DFT results

crystal, space group, system, method, remark, result
a-InGaZnO (In:Ga:Zn = 3:2:1), -, "Zn atom (neighbours O at 1.90, 2.05 and 2.07 Å; H at 1.74 Å; nearest metal Zn at 2.83 Å; 1.74 Å from the defect) at an O vacancy holding one H (charge 0; as H on metal; the missing O was bonded to 1 In, 1 Ga and 1 Zn; nearest metals Ga at 1.9 Å, In at 2.0 Å, Zn at 2.3 Å, In at 2.8 Å and Ga at 3.0 Å)", LAK on r2SCAN geometries, not checked against measurements; a learned potential made the glass; it may ionize in a larger cell; the isotropic part lacks core polarization; this form is never the stable one in HSE06, Fermi contact term a_iso for ⁶⁷Zn 36.1 MHz; smallest-magnitude ⁶⁷Zn A-tensor principal component 34.1 MHz; intermediate-magnitude principal component of the zinc-67 hyperfine interaction 34.6 MHz; ⁶⁷Zn HFC tensor principal value of greatest magnitude 39.4 MHz
amorphous Si4O5N2, -, "one Ne atom, at one cell's lowest site, centred 2.91 Å from the nearest atom of the undisturbed glass, closest contact Ne to O 2.93 Å", r2SCAN+rVV10, not checked against measurements; a learned potential made the glass, "gas insertion energy E_ins (w.r.t. the free gas, negative for binding) -0.16 eV; ΔZPE of dissolution 0.01 eV"
process NH₃ + Ge(OH)₃(OGe(OH)₃) → Ge(OH)₃(NH₂) + Ge(OH)₄ in the aqueous phase, -, "1 M undissociated species in pure water, implicit solvent only", LC-ωPBE-D3(BJ)/SMD//B3LYP-D4, checked against only a few measurements, G(products) − G(reactants) at 25 °C 13.2 kJ mol⁻¹
rutile SnO2, P42/mnm, "N on O's site, charge 0, spin 1/2, about C2v symmetry, nucleus: O with 3 Sn at 2.04 to 2.08 Å, 2.66 Å from the atom with the most spin", DD-PBE0 on HSE06 geometries, -, "¹⁷O isotropic hyperfine coupling constant 5.64 MHz; oxygen-17 anisotropic hyperfine constant b, defined by A∥ = a + 2b -1.16 MHz; oxygen-17 quadrupole coupling constant (QCC) 6.25 MHz; Voronoi atomic spin population ρ 0.000 electrons"
MFM capacitor of tetragonal (P4mm) KNbO₃ (001) with its Rh-terminated RhAl(001) top and bottom electrodes shorted, -, "17 cation planes thick, ending in KO, CsCl-type RhAl strained to fit the film, abrupt single-domain model, at the interface that the polarization points toward", r2SCAN+rVV10, not checked against measurements; the electrode is strained by up to 5.6%, interplanar distance from the film's interfacial cation layer to the nearest electrode plane 2.51 Å; vertical buckling in the electrode's terminating layer at the interface 0.21 Å; Q_Bader/A of the electrode's nearer half 0.88 e/nm²; ⟨q_Bader⟩ of the film's outermost O atoms -1.14 e; maximum height of the film's O atoms above its outermost cation plane 0.23 Å
gaseous AlMe2(NEtMe)⁻, -, "doublet, anion of: (ethylmethylamido)dimethylaluminium", ωB97X-D3(BJ), the ion is at best metastable, r(Al-C) (center to ligand) 2.005 Å; Al–N interatomic distance 1.854 Å; carbon–aluminum–carbon angle 113 deg; C-Al-N bond angle 110 deg
a-GaZnO (Ga:Zn = 5:1), -, "Ga atom (bonded to 4 O; 2.49 Å from the defect) at an O vacancy (charge 0; the missing O was bonded to 3 Ga; nearest metals Ga at 1.5 Å, Ga at 1.9 Å, Ga at 2.5 Å, Ga at 3.1 Å and Ga at 3.5 Å)", HSE06 on r2SCAN geometries, such values missed their lab check; a learned potential made the glass, nuclear quadrupole coupling constant C_Q of ⁷¹Ga -26.5 MHz
gaseous AsMe2Ph, -, -, PBE0-D3(BJ), -, "d_min(As-C), central atom to ligand 1.956 Å; longest As–C distance from central atom to ligand 1.963 Å; intrinsic atomic orbital charge on the central As 0.55 e; net atomic charge of the central arsenic atom by Bader partitioning 0.92 e"
a-InGaZnO (In:Ga:Zn = 3:1:2), -, "24 Zn atoms, non-defective cell, melt-quench realization 5", r2SCAN with semicore states, such values missed their lab check; a learned potential made the glass, average magnitude of the ⁶⁷Zn quadrupole coupling constant C_Q over all Zn atoms 20.1 MHz; mean absolute ⁶⁷Zn quadrupolar coupling constant C_Q over the 20 sites coordinated by 4 O atoms 21.6 MHz; mean absolute ⁶⁷Zn quadrupolar coupling constant C_Q over the 3 sites coordinated by 5 O atoms 11.8 MHz
gas-phase reaction Ir(MeCp)(chd) + NH3 → Ir(NH2)(chd) + MeCpH, -, "chd: 1,3-cyclohexadiene", transition-state theory on ωB97M-V//PBE0-D3(BJ), not checked against measurements; the saddle lies below the separated products; the barrier from the reactants' complex may be much higher, log10 k_eff (s⁻¹) per molecule at 100 Pa co-reactant pressure and 200 °C -17.6; log10 k_eff (s⁻¹) per molecule at 100 Pa co-reactant pressure and 300 °C -14.2; log10 k_eff (s⁻¹) per molecule at 100 Pa co-reactant pressure and 400 °C -11.8
α-Al₂O₃, "R-3c, rhombohedral", "N interstitial defect, charge -1, C1 symmetry, local vibrational mode: the 2nd highest of 2", HSE06 at r2SCAN's lattice, "its lab check passed, but had no case like this; may lie within the host's longitudinal optical band", ω_harm 898 1/cm
tetragonal (P42/nmc) ZrO₂ doped with 6.25 at.% Ge (cation basis), -, "in-plane lattice fixed to the polar phase's (111) plane at -3% biaxial strain, most stable orientation of this phase, one Zr₃₀Ge₂O₆₄ special quasirandom structure", r2SCAN+rVV10, "this method missed its lab check; the tetragonal cell is distorted, and is tetragonal only on average", average clamped static dielectric constant 28.7; clamped static out-of-plane κ for a fourfold axis about 55° to the film normal 30.5; lowest principal static dielectric constant at constant strain 18.3; middle eigenvalue of the static dielectric tensor at fixed strain 31.4; highest principal static relative permittivity at constant strain 36.3
monoclinic B₄C, "Cm, monoclinic", "Ge dopant on a C site, lattice site of multiplicity 2 and Wyckoff letter a, bonded to 6 B, bond lengths averaging 1.74 Å", r2SCAN meta-GGA, -, "net atomic charge of Ge from Bader analysis, defect charge state 0 0.32 e"
gaseous SnMe3(NMe2)⁻, -, "doublet, anion of: (dimethylamido)trimethyltin", ωB97X-D3(BJ), the ion is at best metastable, highest Hirshfeld spin population among the methyl ligands 0.22; Hirshfeld α − β electron population of the N(CH₃)₂ fragment 0.26
clean Ge-terminated Si(001)-(2×1), -, "reaction Bi (adatom) + Ge (top layer) → Bi (top layer) + Ge (adatom) (an adatom's exchange into the top layer), surface supercell of 2.36 nm²", r2SCAN+rVV10, not checked against measurements, "activation energy 0.95 eV; Ea,rev 1.20 eV"
reaction [Cu(H₂O)₆]²⁺ + I⁻ ⇌ [CuI(H₂O)₄]⁺ + 2 H₂O in aqueous solution, -, -, PBE0-D3(BJ)/SMD//B3LYP-D4 with 12 explicit outer waters, the same calculation in ωB97M-V/SMD missed its lab check; the method's mean absolute error on like measurements is 2.2 log units, log10 of the association constant at 25 °C 3.2
isolated neutral Tc–Hg diatomic system, -, most stable electronic state found, scalar-relativistic r2SCAN, -, splitting between the two lowest-energy electron configurations found (R = 0.9 Å) 0.28 eV; splitting between the two lowest-energy electron configurations found (R = 1 Å) 0.50 eV; splitting between the two lowest-energy electron configurations found (R = 1.1 Å) 0.73 eV; splitting between the two lowest-energy electron configurations found (R = 1.2 Å) 0.84 eV; splitting between the two lowest-energy electron configurations found (R = 1.3 Å) 0.70 eV; splitting between the two lowest-energy electron configurations found (R = 1.4 Å) 0.48 eV
gaseous [InH3]2, -, name: indium trihydride dimer, binary-encounter-Bethe (BEB) theory on Hartree-Fock orbitals with an ωB97M-V threshold, not checked against measurements, ionization rate constant Kiz for Maxwellian electrons at Te = 2 eV 2.5e-16 m³/s; ionization rate constant Kiz for Maxwellian electrons at Te = 3 eV 2.2e-15 m³/s; ionization rate constant Kiz for Maxwellian electrons at Te = 5 eV 1.5e-14 m³/s; ionization rate constant Kiz for Maxwellian electrons at Te = 10 eV 7.4e-14 m³/s
metathesis reaction BCl₃ + SiH(CH₃)₃ → BHCl₂ + SiCl(CH₃)₃ in the gas phase, -, -, CCSD(T)//ωB97X-D3(BJ), not checked against measurements, ΔH_rxn at 298 K -41.6 kJ mol⁻¹
cubic Laves phase CuBe₂, -, -, r2SCAN meta-GGA, not checked against measurements, "SF, summed over both spins 22.9 Å⁻²; average Fermi velocity 9.42 ×10⁵ m/s; density of states at the Fermi level 0.139 states/(eV atom)"
cubic Ta, "Im-3m, cubic", "relaxed [100] tensile loading at a fixed hydrostatic pressure of −2 GPa, stress and strain measured from equilibrium at that pressure", r2SCAN meta-GGA, -, stiffness of the softest long-wavelength acoustic mode at a tensile strain of 15% 12.9 GPa
"*SiH₂Br → *SiHBr + *H on t-WSi₂(112) (tetragonal phase, Si-terminated)", -, -, RPBE//rev-vdW-DF2, the surface itself rearranges, barrier height from the adsorbed reactant to the transition state 0.59 eV
electron-impact fragmentation of Re(OH)₃ gas into the positive ion Re(OH)₂⁺ and the negative ion OH⁻, -, -, r2SCAN-D4//ωB97X-D3(BJ), "not checked against measurements; includes a large, rough spin-orbit shift; a ground state's spin is unsure", thermochemical threshold at 0 K 10.12 eV
tetragonal (P42/nmc) ZrO2 with Ca on 3.12% of the cation sites and compensating vacancies on 1.56% of the O sites, -, "stress-free, one quasi-random Zr31CaO63 cell", DFT-LDA, the same calculation in r2SCAN+rVV10 missed its lab check, "energy difference from the polar Pca2_1 phase, E − E(Pca2_1) -4.3 meV per formula unit"
the gas-phase dissociation SnI⁻ → Sn⁻ + I, -, -, ωB97M-V//ωB97X-D3(BJ), not checked against measurements, E_diss at 0 K 3.03 eV
amorphous In-Ga-Zn oxide (In:Ga:Zn = 2:1:2), -, "Zn atom (with a share of the trapped electrons; neighbours O at 1.92, 1.98 and 2.07 Å; nearest metal In at 2.62 Å; 4.04 Å from the defect) at interstitial H (charge -1; as a hydroxyl; nearest metals Zn at 2.4 Å, Zn at 2.4 Å, Zn at 2.6 Å, In at 2.9 Å and In at 3.0 Å)", LAK ΔSCF on r2SCAN geometries, "not checked against measurements; a learned potential made the glass; it may ionize in a larger cell; metals trap two of the electrons, and in HSE06 such forms are almost never as stable as charge +1; includes a lasting rearrangement of the glass; without the cell's charged background, about 0.2 eV higher per unit of positive charge", core-electron binding energy shift ΔCEBE of Zn 2p from the Zn mean in the defect-free film -0.86 eV
the reactant complex of the gas-phase reaction MoCl5 + SiH3NHSiH3 → Mo(N(SiH3)2)Cl4 + HCl, -, doublet; second reactant: a molecular model of an imide bridge; surface modeled: silicon nitride, ωB97X-D3(BJ), -, separation of the hydrogen and chlorine atoms between which the reaction forms a bond 2.52 Å; Mayer bond order for the hydrogen–chlorine bond established in the course of the reaction 0.00
reaction Mo(CH2CHCH2)Cp(CO)2* → MoCp(CO)2* + CH2CHCH2* on Mo(111), -, -, harmonic transition-state theory on RPBE//rev-vdW-DF2, -, log10 k_fwd (s⁻¹) at 200 °C 13.0; log10 k_fwd (s⁻¹) at 300 °C 13.1; log10 k_fwd (s⁻¹) at 400 °C 13.1; base-10 logarithm of the per-site reverse rate constant in s⁻¹ at 300 °C and unit coverages -1.3; common logarithm of the reaction probability per molecule striking the surface from the gas at 300 °C 0.0
InGaZnO₄ (amorphous), -, "O atom (neighbours Zn at 1.84 Å (which has 4 O), Ga at 1.91 Å (5 O), In at 2.15 Å (6 O)), pristine, quenched model 1, 1 eV broadening, energies calibrated against the measured ZnO peak", r2SCAN with half a core hole, such values missed their lab check; a learned potential made the glass, oxygen K-edge XAS onset (0.25 Mb cross-section threshold) 531.69 eV; intensity-weighted mean energy of the O K-edge absorption (528–548 eV) 538.89 eV; oxygen K-edge absorption peak energy (1st of 3 peaks) 534.0 eV; O K-edge absorption peak energy (2nd of 3 peaks) 535.6 eV; O K-edge XANES peak position (peak 3 of 3) 540.1 eV
SiH2N(CH3)2 adsorbed on Ni-terminated δ-Ni2Si(100) (axes b < a < c), -, -, rev-vdW-DF2, -, net Bader charge of the adsorbate 0.27 e; ΔΦ upon adsorption (1 adsorbate per 1.05 nm²) -0.56 eV; highest harmonic vibrational frequency of the adsorbate 3008 1/cm
the gas-phase dissociation MoMeF2⁻ → MoF2⁻ + CH3, -, -, ωB97M-V//ωB97X-D3(BJ), not checked against measurements; a ground state's spin is unsure, E_diss at 0 K 2.39 eV
"one Na atom on a free-standing 1H-MoSe₂ sheet with a MoSe3 vacancy complex cut from the top side, three Se neighbours of the missing Mo being absent", -, -, rev-vdW-DF2 on r2SCAN+rVV10 geometries, not checked against measurements, "crossing barrier from the upper face to the lower face, with the landed adatom as initial state 1.29 eV; penetration barrier from below, relative to the landing site 1.25 eV"